| Compound | Symmetry | Functional | Result |
|---|---|---|---|
| MnTa3N4 | No. 63 | r²SCAN+rVV10 | largest atomic magnetic moment 3.41 μB; saturation magnetization 0.00 T; absolute value of the spin polarization at EF 0.00 %; magnetic energy difference ΔE = E_other − EFM (lowest-energy other order) -38.9 meV per magnetic atom |
| TiB3O6 | No. 15 | DFT-r2SCAN | largest atomic magnetic moment 0.74 μB; saturation magnetization 0.00 T; magnetic energy difference ΔE = E_other − EFM (lowest-energy other order) -1 meV per magnetic atom |
| Ti2InPb | No. 123 | DFT-r2SCAN | largest atomic magnetic moment 1.04 μB; saturation magnetization 0.00 T; absolute value of the spin polarization at EF 0.00 %; magnetic energy difference ΔE = E_other − EFM (lowest-energy other order) -57 meV per magnetic atom |
| NaCu2O4 | No. 13 | DFT-r2SCAN | largest atomic magnetic moment 0.29 μB; saturation magnetization 0.00 T; magnetic energy difference ΔE = E_other − EFM (lowest-energy other order) -3 meV per magnetic atom |